We ran r²SCAN on tetragonal FeThAsN (space group P4/nmm, No. 129) (at T = 600 K) and found that its median phonon MFP for thermal transport is 20 nm, its median group speed of heat-conducting phonon modes is 2.2 km/s and its median phonon scattering time for heat-carrying modes is 11 ps.